Computed values

DFT (r2SCAN) run on Zr3Ga5 (space group Cmcm, #63), structure optimized with r2SCAN, axes chosen so that c > a > b finished: specific Sharvin conductance, (001) plane = 0.350 ×10¹⁵ S/m², specific Sharvin conductance, (100) plane = 0.313 ×10¹⁵ S/m², specific Sharvin conductance, (010) plane = 0.311 ×10¹⁵ S/m², specific Sharvin conductance, (110) plane = 0.312 ×10¹⁵ S/m², specific Sharvin conductance, (101) plane = 0.334 ×10¹⁵ S/m², specific Sharvin conductance, (011) plane = 0.333 ×10¹⁵ S/m²
hybrid DFT (HSE06) run on wurtzite CdS, Sn dopant on a Cd site (Sn_Cd), μ_i = μ_i(pure element) for every species (remark: not checked against measurements) finished: E_form (E_F at midgap) = 0.98 eV, most stable charge state with the Fermi level at midgap = 2 e, formation energy E_f of the defect with charge +2 for a Fermi level at the top of the valence band = -1.25 eV, formation energy E_f of the defect with charge +1 for a Fermi level at the top of the valence band = 0.20 eV, formation energy E_f of the defect with charge 0 for a Fermi level at the top of the valence band = 1.73 eV
rev-vdW-DF2 run on SiCl3N(C(CH3)(NCH(CH3)2))(CH(CH3)2) surface species on (110)-oriented, Co/Si-terminated CoSi2 (remark: a lower, chelated state may have been missed) finished: maximum C–C bond distance in the adsorbate = 1.53 Å, d_max(C-N) within the adsorbate = 1.51 Å, intra-adsorbate N–Si bond length = 1.72 Å, d_max(Si-Cl) within the adsorbate = 2.09 Å
optB88-vdW//rev-vdW-DF2 run on reaction Ni(iPr-dad)2* + O* → Ni(CH3CH(CH3)NCHCHNC(CH3)CH3)(iPr-dad)* + OH* on Ni(111), iPr-dad: 1,4-diisopropyl-1,4-diazabutadiene (remark: the same calculation in rev-vdW-DF2 missed its lab check; a lower minimum lies just before the saddle) finished: activation energy relative to the separately adsorbed reactants = 0.28 eV